Within DFT (r2SCAN), a Ga atom (bonded to 5 O; 2.48 Å from the defect) at interstitial H (charge -1; as a hydroxyl; nearest metals Ga at 2.5 Å, Ga at 2.6 Å, Ga at 2.9 Å, Ga at 3.2 Å and Ga at 3.2 Å) in a-Ga₂O₃ (remark: not checked against measurements; a learned potential made the glass; it may ionize in a larger cell; metals trap two of the electrons; without the cell's charged background, about 0.2 eV higher per unit of positive charge; with the core hole its sign may differ) is found to have an initial-state Ga 1s core-level binding energy shift relative to the Ga average in the defect-free film of -0.07 eV and an initial-state contribution to the Ga 1s binding energy shift, referenced to the same atom with no defect present of -0.06 eV.

Within DFT (r2SCAN), a Ga atom (bonded to 4 O; 3.79 Å from the defect) at interstitial H (charge -1; as a hydroxyl; nearest metals Ga at 2.5 Å, In at 2.7 Å, In at 2.8 Å, In at 3.0 Å and Ga at 3.0 Å) in amorphous mixed oxide of indium, gallium and zinc in the atomic proportions 2:3:1 (remark: not checked against measurements; a learned potential made the glass; it may ionize in a larger cell; metals trap two of the electrons, and in HSE06 such forms are almost never as stable as charge +1; without the cell's charged background, about 0.2 eV higher per unit of positive charge; with the core hole its sign may differ) is found to have an initial-state Ga 1s core-level binding energy shift relative to the Ga average in the defect-free film of 0.02 eV and an initial-state contribution to the Ga 1s binding energy shift, referenced to the same atom with no defect present of 0.00 eV.

A Ga atom (bonded to 5 O; to 4 O without the defect; 3.80 Å from the defect) at interstitial H (charge -1; as H on metal; nearest metals Zn at 1.6 Å, Zn at 1.7 Å, Zn at 2.9 Å, Zn at 3.1 Å and Zn at 3.2 Å) in amorphous mixed oxide of indium, gallium and zinc in the atomic proportions 1:3:6 was studied in DFT (r2SCAN) (remark: not checked against measurements; a learned potential made the glass; usually not the lowest form at this charge; includes a lasting rearrangement of the glass; without the cell's charged background, about 0.2 eV higher per unit of positive charge; with the core hole its sign may differ), where its initial-state Ga 1s core-level binding energy shift relative to the Ga average in the defect-free film equals -0.06 eV and its initial-state contribution to the Ga 1s binding energy shift, referenced to the same atom with no defect present equals -0.07 eV.

Within DFT (r2SCAN), a Ga atom (bonded to 5 O; 2.91 Å from the defect) at an O vacancy holding two H (charge +2; as one H on metal and a hydroxyl; the missing O was bonded to 1 In, 1 Ga and 1 Zn; nearest metals Ga at 2.1 Å, Zn at 2.2 Å, In at 2.7 Å, Ga at 2.8 Å and Zn at 3.1 Å) in amorphous mixed oxide of indium, gallium and zinc in the atomic proportions 1:4:1 (remark: not checked against measurements; a learned potential made the glass; without the cell's charged background, about 0.2 eV higher per unit of positive charge; with the core hole its sign may differ) is found to have an initial-state Ga 1s core-level binding energy shift relative to the Ga average in the defect-free film of 0.30 eV and an initial-state contribution to the Ga 1s binding energy shift, referenced to the same atom with no defect present of 0.37 eV.

A Ga atom (bonded to 4 O; 3.61 Å from the defect) at an O vacancy (charge +2; the missing O was bonded to 2 Ga and 1 Zn; nearest metals Ga at 1.6 Å, Ga at 2.4 Å, Zn at 2.8 Å, Ga at 3.4 Å and Ga at 3.6 Å) in amorphous oxide of Ga and Zn in the atomic ratio 5:1 was studied in DFT (r2SCAN) (remark: not checked against measurements; a learned potential made the glass; without the cell's charged background, about 0.2 eV higher per unit of positive charge; with the core hole its sign may differ), where its initial-state Ga 1s core-level binding energy shift relative to the Ga average in the defect-free film equals -0.24 eV and its initial-state contribution to the Ga 1s binding energy shift, referenced to the same atom with no defect present equals 0.05 eV.

Within DFT (r2SCAN), a Ga atom (bonded to 4 O; 2.59 Å from the defect) at an O vacancy holding one H (charge -1; as H on metal; the missing O was bonded to 1 In, 1 Ga and 1 Zn; nearest metals Zn at 1.7 Å, In at 1.9 Å, Ga at 2.3 Å, Ga at 2.6 Å and Ga at 3.1 Å) in a-InGaZnO₄ (remark: not checked against measurements; a learned potential made the glass; it may ionize in a larger cell; metals trap two of the electrons, and in HSE06 such forms are almost never as stable as charge +1; without the cell's charged background, about 0.2 eV higher per unit of positive charge; with the core hole its sign may differ) is found to have an initial-state Ga 1s core-level binding energy shift relative to the Ga average in the defect-free film of -0.26 eV and an initial-state contribution to the Ga 1s binding energy shift, referenced to the same atom with no defect present of -0.22 eV.

Within DFT (r2SCAN), a Ga atom (with a share of the trapped electrons; neighbours O at 1.86, 1.91 and 1.91 Å; nearest metal Ga at 2.41 Å; 1.0 Å from the defect) at an O vacancy with one H 2.2 Å away (charge -1; as H on metal; the missing O was bonded to 1 In and 2 Ga; the metals nearest to the vacant site are Ga at 1.0 Å, Ga at 1.8 Å, In at 2.7 Å, In at 3.0 Å and Zn at 3.4 Å) in amorphous mixed oxide of indium, gallium and zinc in the atomic proportions 2:1:1 (remark: not checked against measurements; a learned potential made the glass; metals trap two of the electrons, and in HSE06 such forms are almost never as stable as charge +1; without the cell's charged background, about 0.2 eV higher per unit of positive charge; with the core hole its sign may differ) is found to have an initial-state Ga 1s core-level binding energy shift relative to the Ga average in the defect-free film of -0.06 eV and an initial-state contribution to the Ga 1s binding energy shift, referenced to the same atom with no defect present of 0.23 eV.

Within DFT (r2SCAN), a Ga atom (bonded to 4 O; 2.60 Å from the defect) at interstitial H (charge -1; as a hydroxyl; nearest metals In at 2.5 Å, Ga at 2.6 Å, In at 2.6 Å, In at 2.7 Å and In at 3.3 Å) in amorphous oxide of In and Ga in the atomic ratio 2:1 (remark: not checked against measurements; a learned potential made the glass; metals trap two of the electrons, and in HSE06 such forms are almost never as stable as charge +1; without the cell's charged background, about 0.2 eV higher per unit of positive charge; with the core hole its sign may differ) is found to have an initial-state Ga 1s core-level binding energy shift relative to the Ga average in the defect-free film of -0.07 eV and an initial-state contribution to the Ga 1s binding energy shift, referenced to the same atom with no defect present of -0.13 eV.

Within DFT (r2SCAN), a Ga atom (bonded to 4 O; 3.90 Å from the defect) at an O vacancy holding two H (charge 0; as two H on metals; the missing O was bonded to 1 In, 1 Ga and 1 Zn; nearest metals Ga at 1.8 Å, Zn at 1.9 Å, In at 2.2 Å, Ga at 3.2 Å and Ga at 3.5 Å) in amorphous mixed oxide of indium, gallium and zinc in the atomic proportions 3:2:1 (remark: not checked against measurements; a learned potential made the glass; with the core hole its sign may differ) is found to have an initial-state Ga 1s core-level binding energy shift relative to the Ga average in the defect-free film of 0.35 eV and an initial-state contribution to the Ga 1s binding energy shift, referenced to the same atom with no defect present of -0.04 eV.

A Ga atom (with a share of the trapped electrons; neighbours O at 1.87, 1.95 and 2.01 Å; nearest metal Zn at 2.49 Å; 1.68 Å from the defect) at an O vacancy (charge 0; the missing O was bonded to 2 Ga and 1 Zn; nearest metals Zn at 1.6 Å, Ga at 1.7 Å, Ga at 2.4 Å, Ga at 3.1 Å and Ga at 3.2 Å) in amorphous oxide of Ga and Zn in the atomic ratio 2:1 was studied in DFT (r2SCAN) (remark: not checked against measurements; a learned potential made the glass; with the core hole its sign may differ), where its initial-state Ga 1s core-level binding energy shift relative to the Ga average in the defect-free film equals -0.09 eV and its initial-state contribution to the Ga 1s binding energy shift, referenced to the same atom with no defect present equals -0.11 eV.

A Ga atom (bonded to 4 O; 3.48 Å from the defect) at an O vacancy holding one H (charge -1; as H on metal; the missing O was bonded to 1 In and 2 Ga; nearest metals In at 1.9 Å, Ga at 2.0 Å, Ga at 2.8 Å, Ga at 3.5 Å and Ga at 3.6 Å) in amorphous oxide of In and Ga in the atomic ratio 1:5 was studied in DFT (r2SCAN) (remark: not checked against measurements; a learned potential made the glass; it may ionize in a larger cell; metals trap two of the electrons, and in HSE06 such forms are almost never as stable as charge +1; without the cell's charged background, about 0.2 eV higher per unit of positive charge; with the core hole its sign may differ), where its initial-state Ga 1s core-level binding energy shift relative to the Ga average in the defect-free film equals -0.24 eV and its initial-state contribution to the Ga 1s binding energy shift, referenced to the same atom with no defect present equals -0.38 eV.

Within DFT (r2SCAN), a Ga atom (bonded to 4 O; to 5 O without the defect; 2.81 Å from the defect) at interstitial H (charge -1; as H on metal; nearest metals Ga at 1.5 Å, Ga at 2.6 Å, Ga at 2.8 Å, Ga at 3.4 Å and Zn at 3.4 Å) in amorphous mixed oxide of indium, gallium and zinc in the atomic proportions 1:2:1 (remark: not checked against measurements; a learned potential made the glass; usually not the lowest form at this charge; includes a lasting rearrangement of the glass; without the cell's charged background, about 0.2 eV higher per unit of positive charge; with the core hole its sign may differ) is found to have an initial-state Ga 1s core-level binding energy shift relative to the Ga average in the defect-free film of 0.23 eV and an initial-state contribution to the Ga 1s binding energy shift, referenced to the same atom with no defect present of 0.31 eV.

A Ga atom (neighbours O at 1.83, 1.85 and 1.89 Å; H at 1.65 Å; nearest metal Ga at 3.19 Å; 1.64 Å from the defect) at an O vacancy holding one H (charge +1; as H on metal; the missing O was bonded to 1 In and 2 Ga; nearest metals Ga at 1.6 Å, In at 2.2 Å, Ga at 2.8 Å, In at 3.4 Å and Ga at 3.6 Å) in amorphous oxide of In and Ga in the atomic ratio 1:1 was studied in DFT (r2SCAN) (remark: not checked against measurements; a learned potential made the glass; includes a lasting rearrangement of the glass; without the cell's charged background, about 0.2 eV higher per unit of positive charge; with the core hole its sign may differ), where its initial-state Ga 1s core-level binding energy shift relative to the Ga average in the defect-free film equals 0.71 eV and its initial-state contribution to the Ga 1s binding energy shift, referenced to the same atom with no defect present equals 0.77 eV.

Within DFT (r2SCAN), a Ga atom (neighbours O at 1.92, 1.95, 1.99 and 2.00 Å; H at 1.63 Å; nearest metal In at 3.23 Å; 1.63 Å from the defect) at interstitial H (charge -1; as H on metal; nearest metals Ga at 1.6 Å, In at 2.9 Å, In at 3.1 Å, Zn at 3.2 Å and In at 3.3 Å) in amorphous In-Ga-Zn oxide (In:Ga:Zn = 10:1:1) (remark: not checked against measurements; a learned potential made the glass; the structure isn't a minimum in HSE06; usually not the lowest form at this charge; without the cell's charged background, about 0.2 eV higher per unit of positive charge; with the core hole its sign may differ) is found to have an initial-state Ga 1s core-level binding energy shift relative to the Ga average in the defect-free film of -0.02 eV and an initial-state contribution to the Ga 1s binding energy shift, referenced to the same atom with no defect present of -0.41 eV.

A Ga atom (bonded to 4 O; 2.98 Å from the defect) at interstitial H (charge +1; as a hydroxyl; nearest metals Zn at 2.3 Å, Ga at 2.3 Å, Zn at 2.8 Å, Ga at 2.9 Å and Ga at 3.0 Å) in amorphous mixed oxide of indium, gallium and zinc in the atomic proportions 1:3:2 was studied in DFT (r2SCAN) (remark: not checked against measurements; a learned potential made the glass; includes a lasting rearrangement of the glass; without the cell's charged background, about 0.2 eV higher per unit of positive charge; with the core hole its sign may differ), where its initial-state Ga 1s core-level binding energy shift relative to the Ga average in the defect-free film equals 0.54 eV and its initial-state contribution to the Ga 1s binding energy shift, referenced to the same atom with no defect present equals 0.14 eV.

A Ga atom (bonded to 4 O; 3.42 Å from the defect) at interstitial H (charge +1; as a hydroxyl; nearest metals Ga at 2.4 Å, Zn at 2.4 Å, Ga at 2.7 Å, Ga at 2.7 Å and Zn at 2.9 Å) in amorphous oxide of Ga and Zn in the atomic ratio 1:1 was studied in DFT (r2SCAN) (remark: not checked against measurements; a learned potential made the glass; includes a lasting rearrangement of the glass; without the cell's charged background, about 0.2 eV higher per unit of positive charge; with the core hole its sign may differ), where its initial-state Ga 1s core-level binding energy shift relative to the Ga average in the defect-free film equals 0.00 eV and its initial-state contribution to the Ga 1s binding energy shift, referenced to the same atom with no defect present equals 0.04 eV.

A Ga atom (bonded to 5 O; 2.72 Å from the defect) at an O vacancy holding two H (charge +2; as one H on metal and a hydroxyl; the missing O was bonded to 2 In and 1 Ga; nearest metals Ga at 1.9 Å, In at 2.3 Å, In at 2.4 Å, In at 3.4 Å and Ga at 3.5 Å) in amorphous oxide of In and Ga in the atomic ratio 1:2 was studied in DFT (r2SCAN) (remark: not checked against measurements; a learned potential made the glass; includes a lasting rearrangement of the glass; without the cell's charged background, about 0.2 eV higher per unit of positive charge; with the core hole its sign may differ), where its initial-state Ga 1s core-level binding energy shift relative to the Ga average in the defect-free film equals 0.05 eV and its initial-state contribution to the Ga 1s binding energy shift, referenced to the same atom with no defect present equals -0.31 eV.

A Ga atom (bonded to 4 O and 1 H; to 4 O without the defect; 1.72 Å from the defect) at interstitial H (charge -1; as H on metal; nearest metals Zn at 1.6 Å, Ga at 1.7 Å, Ga at 3.1 Å, Zn at 3.2 Å and Zn at 3.4 Å) in amorphous oxide of Ga and Zn in the atomic ratio 1:5 was studied in DFT (r2SCAN) (remark: not checked against measurements; a learned potential made the glass; usually not the lowest form at this charge; without the cell's charged background, about 0.2 eV higher per unit of positive charge; with the core hole its sign may differ), where its initial-state Ga 1s core-level binding energy shift relative to the Ga average in the defect-free film equals -0.07 eV and its initial-state contribution to the Ga 1s binding energy shift, referenced to the same atom with no defect present equals -0.23 eV.

Within DFT (r2SCAN), a Ga atom (bonded to 4 O; 3.96 Å from the defect) at an O vacancy (charge 0; the missing O was bonded to 3 In and 1 Zn; nearest metals In at 1.9 Å, In at 2.2 Å, Zn at 2.5 Å, In at 2.6 Å and Ga at 3.2 Å) in amorphous mixed oxide of indium, gallium and zinc in the atomic proportions 4:1:1 (remark: not checked against measurements; a learned potential made the glass; with the core hole its sign may differ) is found to have an initial-state Ga 1s core-level binding energy shift relative to the Ga average in the defect-free film of 0.00 eV and an initial-state contribution to the Ga 1s binding energy shift, referenced to the same atom with no defect present of 0.10 eV.

A Ga atom (bonded to 4 O; to 5 O without the defect; 3.55 Å from the defect) at an O vacancy (charge +2; the missing O was bonded to 2 In and 1 Zn; nearest metals In at 1.7 Å, In at 2.4 Å, Zn at 2.8 Å, Ga at 3.1 Å and Zn at 3.5 Å) in amorphous mixed oxide of indium, gallium and zinc in the atomic proportions 2:1:2 was studied in DFT (r2SCAN) (remark: not checked against measurements; a learned potential made the glass; without the cell's charged background, about 0.2 eV higher per unit of positive charge; with the core hole its sign may differ), where its initial-state Ga 1s core-level binding energy shift relative to the Ga average in the defect-free film equals 0.21 eV and its initial-state contribution to the Ga 1s binding energy shift, referenced to the same atom with no defect present equals 0.11 eV.